Calculated properties

r2SCAN meta-GGA predicts that Th at the Σ5 (210)[001] symmetric tilt grain boundary in fcc Ir (substituting for Ir 1.8 Å from the boundary plane, one solute atom per 0.83 nm²) (remark: this method missed its lab check) has a segregation energy from a substitutional site in bulk Ir (negative if bound) of -2.88 eV.